First-principles data

Al1 B3 O9 Sr3 (R3̄) / r2SCAN meta-GGA / hole self-trapping energy: 0.89 eV / depth of the self-trapped hole's level: 2.21 eV
NiPt3 (R-3m) / r2SCAN meta-GGA / formation energy: 0.0 eV per atom
Bi1 O4 Sc1 (P2/c), Mg_Sc / r2SCAN, against HSE06's band edges / defect's donor level, below the conduction-band bottom: 1.52 eV / defect's acceptor level, above the valence-band top: 1.06 eV / defect's deepest level, from the nearer band edge: 1.06 eV
Al2 O1 Sc6 (Fm3̄m) / r2SCAN meta-GGA / formation energy: -1.0 eV per atom